Computed values

DFT-PBEsol run on monoclinic In2Si2S5O in Cm, No. 8 finished: CBM effective mass = 0.51 m_0
DFT (LDA) run on rhombohedral CsBiSSe in R3m, No. 160, -1.6% isotropic strain within the (0001) plane finished: CBM effective mass = 0.19 m_0
DFT-HSE06 run on tetragonal LaLuAl2O6 in P4/mmm, No. 123, under 12 GPa pressure finished: CBM effective mass = 0.44 m_0
DFT (LDA) run on tetragonal CO2 in P4_2/mnm, No. 136 finished: CBM effective mass = 0.85 m_0
DFT-r2SCAN run on rhombohedral ScGe3O6H3 in R3m, No. 160 finished: CBM effective mass = 0.86 m_0
DFT-r2SCAN run on cubic Y4C3 in I-43d, No. 220, under 3 GPa pressure finished: CBM effective mass = 0.19 m_0
GFN1-xTB (tight binding) run on BeCu2I4 in I-42m finished: CBM effective mass = 0.17 m_0
HSE06+D3 run on triclinic C8H7BrS2 in P-1, No. 2 finished: CBM effective mass = 2.80 m_0
GFN1-xTB (tight binding) run on anatase TiO2 in I41/amd, +0.75% shear strain between [001] and [110] (remark: doubtful) finished: CBM effective mass = 1.05 m_0; vs expt.: unstrained TiO2 (anatase, I41/amd): electron mass 1 m_e (smallest effective mass, slightly oxygen-deficient)
DFT-HSE06 run on RuAgF6 in R-3, -1.2% uniaxial strain along [0001] (remark: doubtful) finished: CBM effective mass = 4.17 m_0
GLLB-SC run on orthorhombic SrS3 in Aea2, No. 41, -2.4% isotropic strain within the (001) plane finished: CBM effective mass = 0.84 m_0
BLYP run on trigonal ZnO in P3m1, No. 156 finished: CBM effective mass = 0.15 m_0; vs expt.: ZnO (phase not stated): electron mass 0.24 m_e (single crystal, bare mass, magnetic field perpendicular to c, cyclotron resonance)
HSE12s run on stannite Cu2CdSiTe4 in I-42m, No. 121 (remark: doubtful) finished: CBM effective mass = 0.13 m_0
r2SCAN+D3(BJ) run on TeAsBr in P21/m finished: CBM effective mass = 0.40 m_0
DFT-PBEsol run on tetragonal Ag3BiGa2Se6 in I-4, No. 82 finished: CBM effective mass = 0.59 m_0
TASK run on trigonal MgIn2SnO6 in P-3m1, No. 164 finished: CBM effective mass = 0.27 m_0
DFT-r2SCAN run on rhombohedral Ba2LiO2F in R-3m, No. 166 finished: CBM effective mass = 0.57 m_0
DFT-HSE06 run on tetragonal MgCd3Te4 in I-42m, No. 121 finished: CBM effective mass = 0.13 m_0
DFT-PBEsol run on cubic Cs2NaIrCl6 in Fm-3m, No. 225, constrained to the Cs2AgIrCl6 lattice finished: CBM effective mass = 0.63 m_0
SCC-DFTB+LJ (tight binding) run on monoclinic C14H8S2 in P2_1/c, No. 14, under 8 GPa pressure finished: CBM effective mass = 2.26 m_0
DFT-PBEsol run on Ga2Se2Te in I41md, +1.5% biaxial strain in the (001) plane, other dimensions held (remark: doubtful) finished: CBM effective mass = 0.38 m_0
AM05 run on trigonal PbCdZnSe3 in P3m1, No. 156 finished: CBM effective mass = 0.58 m_0
HLE17 run on tetragonal HgBr in I4/mmm, No. 139, constrained to the HgCl lattice finished: CBM effective mass = 0.36 m_0
rSCAN run on tetragonal FeGe2 in P4_2/mnm, No. 136 (remark: doubtful: the gap is so narrow that the bands may be inverted) finished: CBM effective mass = 1.09 m_0